Computed values

Task: estimate the RPBE//r2SCAN+rVV10 result for the removal of one surface atom as PtI4(g) on Pt(111) slab, initially bare, with I surface coverage of 5.0 atoms per square nanometre (surface area of 0.80 nm² per cell) (remark: not checked against measurements; an upper bound; r2SCAN+rVV10's magnetism here may be an artefact).
Answer: lowest removal energy found among the sites, with any ligands supplied by the surface 4.85 eV

Task: estimate the r2SCAN+rVV10 on rescaled r2SCAN geometries result for an interstitial F atom (F_i) in cubic ZrN in Fm-3m (p(F2) = 1 bar, compound formation neglected) (remark: not checked against measurements; beyond the dilute limit, so only a formal value).
Answer: log₁₀ solubility of F (F/host atomic ratio) at 100 °C -1.1

Q: What does DFT-HSE06 give for interstitial Mg in 2H-WS2 in P63/mmc?
A: The minimum Mg–S interatomic distance in charge state +2 is 2.48 angstrom, the minimum Mg–S interatomic distance in charge state +1 is 2.48 angstrom and the minimum Mg–S interatomic distance in charge state 0 is 2.47 angstrom.

Q: What does RPBE//rev-vdW-DF2 give for the β-Mo2N(001) surface reaction MoO2(NH)Cl2(ad) + H(ad) → MoO2(NH)Cl(ad) + HCl(ad) (Mo/N termination) (remark: only an estimate, as no saddle converged)?
A: The activation barrier with respect to the separately adsorbed reactants is 1.91 eV.

Q: What does HSE06 on r2SCAN geometries give for an O atom (bonded to 2 In and 1 Zn; 3.31 Å from the defect) at an O vacancy holding two H (charge +2; as one H on metal and a hydroxyl; the missing O was bonded to 3 In and 1 Zn; nearest metals In at 1.9 Å, In at 2.3 Å, Zn at 2.6 Å, In at 2.8 Å and In at 3.4 Å) in amorphous In-Ga-Zn oxide (In:Ga:Zn = 10:1:1) (remark: such values missed their lab check; a learned potential made the glass)?
A: The ¹⁷O quadrupolar coupling constant C_Q is 4.58 MHz.

Q: What does PBE0-D3(BJ)//ωB97X-D3(BJ) give for the gas-phase dissociative electron attachment e⁻ + FeOBr → FeO + Br⁻ (remark: not checked against measurements; the double hybrid and the other functionals disagree)?
A: The 0 K thermochemical limit for the reaction is 0.17 eV.

Q: What does rev-vdW-DF2 give for Ta(CH3O)N adsorbed on the N-terminated (10-11) surface of ε-TaN (remark: this method missed its lab check)?
A: The formation energy with Ta(s), CH4(g), H2O(g), NH3(g) and H2(g) as reference species is -1.66 eV.

Task: estimate the r2SCAN on r2SCAN+rVV10 geometries result for a surface O atom (bonded to 3 La, and to Hf of the adsorbate; 0.5 Å above the adsorbate-free surface's top heavy atom) beside the adsorbed product of the step HfCl4 → HfCl3* + Cl* on clean (0001) surface of hexagonal La2O3 (adsorbate coverage of 0.83 per nm²) (remark: the product may have lower forms; a little less sure, as it converged slowly).
Answer: final-state Bader charge of O, including the core-hole charge -0.82 e

Task: estimate the scalar-relativistic r2SCAN result for an isolated pair of neutral He and Fe atoms (lowest electronic state found).
Answer: energy gap between the two lowest electronic configurations found at 2.6 Å 0.07 eV, energy gap between the two lowest electronic configurations found at 2.8 Å 0.04 eV and energy gap between the two lowest electronic configurations found at 3 Å 0.02 eV

Q: What does DFT-r2SCAN give for an O atom (neighbours Ga at 1.87 Å (which has 4 O), Zn at 1.97 Å (4 O), Zn at 2.00 Å (4 O), In at 2.20 Å (6 O)) in a-InGaZnO4 (cooling rate 3 K/ps) (quenched, defect-free, sample ID 7) (remark: not checked against measurements; a learned potential made the glass)?
A: The initial-state ΔBE(O 1s) vs. the O mean in the defect-free film is 0.30 eV.

Task: estimate the LAK on r2SCAN geometries result for an In atom (bonded to 5 O; to 6 O without the defect; 2.99 Å from the defect) at interstitial H (charge -1; as H on metal; nearest metals Zn at 1.6 Å, Zn at 1.7 Å, Zn at 2.9 Å, In at 2.9 Å and Ga at 3.0 Å) in non-crystalline In–Ga–Zn oxide with [In]:[Ga]:[Zn] = 5:1:3 (remark: such values missed their lab check, which had only other elements; a learned potential made the glass; usually not the lowest form at this charge).
Answer: ¹¹⁵In C_Q 243 MHz

Q: What does ωB97M-V//ωB97X-D3(BJ) give for the gas-phase dissociative ionization e⁻ + SiH2(NEt2)2 → SiH(NEt2)2⁺ + H + 2 e⁻ (remark: not checked against measurements)?
A: The 0 K thermochemical limit for the reaction is 9.08 eV.